DFT results

We ran PBE+D3 on La2AgCuSi2 (space group P-6m2) (+1.6% uniaxial strain along [0001]) and found that its average DOS within approximately ±0.2 eV of the Fermi level is 0.671 states/eV per atom, its E(ε) − E(0) is 1.528 meV/atom and its σ (uniaxial, tension positive) is 1.176 GPa.
We ran PBE+D3 on Cd₂SrSi₂ (space group P-3m1, No. 164) and found that its average DOS within approximately ±0.2 eV of the Fermi level is 0.653 states/eV per atom.
When WZr₃HfC₅ (space group R3m, No. 160) is calculated with vdW-DF-cx, the average DOS within approximately ±0.2 eV of the Fermi level is 0.232 states/eV per atom.
We ran DFT (r2SCAN) on ZnMn (space group Pm-3m, No. 221) (using the AgZn cell parameters) and found that its average DOS within approximately ±0.2 eV of the Fermi level is 0.405 states/eV per atom, its mean Fermi velocity ⟨vF⟩ is 7.888 10⁵ m/s, its electron spin polarization in an energy window around EF is -33.17 % and its maximum spin magnetic moment on a single atom is 3.944 μB. In the lab, unstrained Mn0.50Zn0.50 (alloy, β1, CsCl type, Pm-3m) shows an ordered moment of 3.4 μB (for Mn, canted, total Mn moment, neutron diffraction).
When In₂La (space group Imma, No. 74) is calculated with PW91, the average DOS within approximately ±0.2 eV of the Fermi level is 0.771 states/eV per atom.
We ran DFT (PBEsol) on HgPb₂Te₃ (space group Immm, No. 71) (remark: doubtful) and found that its average DOS within approximately ±0.2 eV of the Fermi level is 0.268 states/eV per atom.
We ran DFT (r2SCAN) on SnSi3 (space group P21/m) and found that its average DOS within approximately ±0.2 eV of the Fermi level is 0.137 states/eV per atom.
We ran DFT (PBEsol) on Cr₃Mo (space group Cmmm, No. 65) and found that its average DOS within approximately ±0.2 eV of the Fermi level is 0.757 states/eV per atom and its mean Fermi velocity ⟨vF⟩ is 4.799 10⁵ m/s.
We ran r2SCAN+rVV10 on NbTaPdSe₆ (space group Cm, No. 8) (+1.5% (001) biaxial strain, out-of-plane dimension fixed) and found that its average DOS within approximately ±0.2 eV of the Fermi level is 0.155 states/eV per atom, its E(ε) − E(0) is 3.431 meV/atom and its mean biaxial stress (tension positive) is 1.521 GPa.
When gallium(III) antimonide (space group P4/mmm, No. 123) is calculated with PBE+D3(BJ), the average DOS within approximately ±0.2 eV of the Fermi level is 0.467 states/eV per atom and the mean Fermi velocity ⟨vF⟩ is 10.66 10⁵ m/s.
We ran DFT (PBE) on IrCo2 (space group P-3m1) (+2.4% uniaxial strain along [0001], other dimensions held) (remark: not the ground state) and found that its average DOS within approximately ±0.2 eV of the Fermi level is 1.290 states/eV per atom, its mean Fermi velocity ⟨vF⟩ is 3.116 10⁵ m/s, its electron spin polarization in an energy window around EF is -22.34 % and its maximum spin magnetic moment on a single atom is 1.740 μB.
We ran DFT (PBEsol) on ordered W₀.₅Mo₀.₅Si₂ (space group P4/mmm, No. 123) (ε_[110] = +2%, uniaxial) and found that its average DOS within approximately ±0.2 eV of the Fermi level is 0.085 states/eV per atom, its E(ε) − E(0) is 7.258 meV/atom and its σ (uniaxial, tension positive) is 8.622 GPa.
When MnFeCo6 (space group P4/mmm) is calculated with vdW-DF-cx (remark: doubtful), the average DOS within approximately ±0.2 eV of the Fermi level is 1.349 states/eV per atom, the electron spin polarization in an energy window around EF is -29.93 % and the maximum spin magnetic moment on a single atom is 2.515 μB.
When In2AsN (space group P-4m2) is calculated with vdW-DF (remark: doubtful), the average DOS within approximately ±0.2 eV of the Fermi level is 0.134 states/eV per atom.
We ran WC on NiRuSi₄ (space group R-3m, No. 166) (under an applied pressure of 6 GPa) and found that its average DOS within approximately ±0.2 eV of the Fermi level is 0.335 states/eV per atom.
When Ta₂CN (space group P-6m2, No. 187) is calculated with SCAN, the average DOS within approximately ±0.2 eV of the Fermi level is 0.468 states/eV per atom and the mean Fermi velocity ⟨vF⟩ is 4.234 10⁵ m/s.
When IrPd2NiGe2 (space group P-4m2) (+1.6% uniaxial strain along [001]) is calculated with DFT (PBEsol), the average DOS within approximately ±0.2 eV of the Fermi level is 0.387 states/eV per atom.
We ran SCAN on TiSnC₂ (space group R-3m, No. 166) (biaxial ε∥ = -3.6%, (0001) plane) and found that its average DOS within approximately ±0.2 eV of the Fermi level is 0.194 states/eV per atom and its mean Fermi velocity ⟨vF⟩ is 5.346 10⁵ m/s.
We ran r2SCAN+rVV10 on SnCoH₃ (space group Cmcm, No. 63) (under an applied pressure of 4 GPa) and found that its average DOS within approximately ±0.2 eV of the Fermi level is 0.321 states/eV per atom.
We ran DFT (PBEsol) on ordered Zr₀.₅Ti₀.₅Ir₂ (space group F-43m, No. 216) (under an applied pressure of 5 GPa) and found that its average DOS within approximately ±0.2 eV of the Fermi level is 1.058 states/eV per atom.
We ran DFT (PBEsol) on BiNd₂O₂ (space group I4/mmm, No. 139) and found that its average DOS within approximately ±0.2 eV of the Fermi level is 2.226 states/eV per atom, its electron spin polarization in an energy window around EF is 93.48 % and its maximum spin magnetic moment on a single atom is 2.896 μB.
We ran DFT (PBEsol) on HfTi₂CN₂ (space group P3m1, No. 156) and found that its average DOS within approximately ±0.2 eV of the Fermi level is 0.354 states/eV per atom.
We ran LAK on In2NSb (space group R3m) (on the lattice of In2NAs) and found that its average DOS within approximately ±0.2 eV of the Fermi level is 0.292 states/eV per atom and its mean Fermi velocity ⟨vF⟩ is 4.311 10⁵ m/s.
When Hf4CN3 (space group Cmmm) (-0.75% uniaxial strain along [010]) is calculated with DFT (PBE), the average DOS within approximately ±0.2 eV of the Fermi level is 0.234 states/eV per atom.
When TaWN2 (space group Pmm2) (+1% biaxial strain in the (010) plane) is calculated with DFT (PBE), the average DOS within approximately ±0.2 eV of the Fermi level is 0.397 states/eV per atom and the mean Fermi velocity ⟨vF⟩ is 5.053 10⁵ m/s.
When TaBaO₃ (space group Pm-3m, No. 221) (biaxial ε∥ = +3%, (111) plane) is calculated with PW91, the average DOS within approximately ±0.2 eV of the Fermi level is 0.259 states/eV per atom.
When TiS (space group P63/mmc) is calculated with DFT (PBEsol), the average DOS within approximately ±0.2 eV of the Fermi level is 0.555 states/eV per atom.
When zinc silicon nitride (space group P-6m2, No. 187) is calculated with DFT-LDA, the average DOS within approximately ±0.2 eV of the Fermi level is 0.272 states/eV per atom, the mean Fermi velocity ⟨vF⟩ is 5.168 10⁵ m/s, the single-crystal elastic constant C11 is 337.0 GPa, the single-crystal elastic constant C12 is 384.8 GPa, the single-crystal elastic constant C13 is 3.70 GPa and the single-crystal elastic constant C33 is 158.4 GPa.
When PtCoSi (space group P63/mmc) is calculated with optB88-vdW, the average DOS within approximately ±0.2 eV of the Fermi level is 0.545 states/eV per atom.
We ran r2SCAN+rVV10 on Zr₂Pb₂Se₃Te₃ (space group Amm2, No. 38) and found that its average DOS within approximately ±0.2 eV of the Fermi level is 0.159 states/eV per atom.
We ran DFT (PBEsol) on Al₂NiCo (space group Pm, No. 6) (biaxial ε∥ = +0.8%, (001) plane) and found that its average DOS within approximately ±0.2 eV of the Fermi level is 0.649 states/eV per atom, its electron spin polarization in an energy window around EF is -14.27 %, its maximum spin magnetic moment on a single atom is 0.494 μB, its E(ε) − E(0) is 1.471 meV/atom and its mean biaxial stress (tension positive) is 2.540 GPa.
When SbBN₂ (space group P-6m2, No. 187) (using the AlBN₂ cell parameters) is calculated with TPSS, the average DOS within approximately ±0.2 eV of the Fermi level is 0.432 states/eV per atom and the mean Fermi velocity ⟨vF⟩ is 4.142 10⁵ m/s.